* NbVO5 in Pnma, orthorhombic, aluminum substitutional on vanadium (Al(V)), 1 of 4 replaced: DFT (PBEsol) (remark: doubtful: the cell isn't fully relaxed) total magnetic moment per cell 1.525 Bohr magnetons, maximum local spin moment 0.234 Bohr magnetons
* MgV2O5 in Cmcm, orthorhombic, tungsten substitutional on vanadium (W(V)), 1 of 12 replaced: r2SCAN meta-GGA (remark: doubtful) total magnetic moment per cell 11 Bohr magnetons
* Mg3ZnO4 in P-43m, cubic, copper substitutional on zinc (Cu(Zn)), 1 of 4 replaced: PBEsol+SOC total magnetic moment per cell 0.991 Bohr magnetons, maximum local spin moment 0.588 Bohr magnetons, maximum absolute site-resolved orbital moment m_orb 0.432 Bohr magnetons
* alpha-lithium oxide, tin substitutional on lithium (Sn(Li)), 1 of 16 replaced: BEEF-vdW total magnetic moment per cell 1 Bohr magnetons, maximum local spin moment 0.312 Bohr magnetons
* Sr4HfO6 in R-3c, rhombohedral, neutral strontium vacancy defect (v(Sr)) (6-fold site), simulation box of 44 atoms: DFT (PBEsol) total magnetic moment per cell 2 Bohr magnetons, maximum local spin moment 0.186 Bohr magnetons
* Rb2ScInBr6 in R-3, rhombohedral, neutral rubidium vacancy defect (v(Rb)), simulation box of 30 atoms: DFT (PBEsol) total magnetic moment per cell 1 Bohr magnetons, maximum local spin moment 0.298 Bohr magnetons
* GaAl5As3Sb3 in P3m1, trigonal, sulfur substitutional on arsenic (S(As)) (next to 1 Al and 3 Ga), 1 of 12 replaced: DFT-LDA (remark: doubtful: the moment doesn't fit the electron count, so bands are partly filled on this k-mesh) total magnetic moment per cell 0.543 Bohr magnetons, maximum local spin moment 0.093 Bohr magnetons
* SrCuW2O8 in P-1, triclinic, barium substitutional on strontium (Ba(Sr)), 1 of 4 replaced: r2SCAN+rVV10 total magnetic moment per cell 4 Bohr magnetons, maximum local spin moment 0.683 Bohr magnetons
* Ba3MgFe2O9 in P-3m1, trigonal, neutral barium vacancy defect (v(Ba)) (site 2 of 2), simulation box of 30 atoms: WC (remark: doubtful: the moment doesn't fit the electron count, so bands are partly filled on this k-mesh) total magnetic moment per cell 1.07 Bohr magnetons, maximum local spin moment 2.161 Bohr magnetons
* titanium dioxide-II in Pbcn, orthorhombic, gadolinium substitutional on titanium (Gd(Ti)), 1 of 8 replaced: r2SCAN meta-GGA total magnetic moment per cell 6 Bohr magnetons, maximum local spin moment 6.691 Bohr magnetons
* Ga4Al2BP7 in R3m, rhombohedral, germanium substitutional on aluminum (Ge(Al)) (site 2 of 2), 1 of 6 replaced: DFT-LDA (remark: doubtful) total magnetic moment per cell 0.401 Bohr magnetons, maximum local spin moment 0.057 Bohr magnetons
* Ra2ZrSnO6 in Fm-3m, neutral Zr vacancy, 40-atom cell: rev-vdW-DF2 (remark: doubtful: the moment doesn't fit the electron count, so bands are partly filled on this k-mesh) total magnetic moment per cell 1.794 Bohr magnetons, maximum local spin moment 0.097 Bohr magnetons
* aluminum phosphate (AlPO4) in Cmcm, orthorhombic, tin substitutional on phosphorus (Sn(P)), 1 of 8 replaced: r2SCAN meta-GGA total magnetic moment per cell 1 Bohr magnetons, maximum local spin moment 0.314 Bohr magnetons
* Hf2CN4 in P-3m1, trigonal, bismuth substitutional on hafnium (Bi(Hf)), 1 of 8 replaced: WC total magnetic moment per cell 0.958 Bohr magnetons, maximum local spin moment 0.144 Bohr magnetons
* RuGaF6 in R-3, neutral Ru vacancy, 32-atom cell: r2SCAN+rVV10 total magnetic moment per cell 6 Bohr magnetons, maximum local spin moment 1.282 Bohr magnetons
* geikielite (MgTiO3) in R-3, Mn substituting for Mg, 1 in 8: r2SCAN+rVV10 total magnetic moment per cell 5 Bohr magnetons, maximum local spin moment 4.193 Bohr magnetons